Computed values

DFT-PBE predicts that Sr2RuSnO6 (C2/m) has a density of states within about 0.2 eV of the Fermi energy of 0.502 states/eV per atom, a spin polarization near the Fermi level of -99.88 % and a maximum atom-resolved spin moment of 1.396 μ_B.
r2SCAN+rVV10 predicts that NW (P63mc) has a density of states within about 0.2 eV of the Fermi energy of 0.679 states/eV per atom and a mean carrier speed at the Fermi energy of 3.690 10⁵ m/s.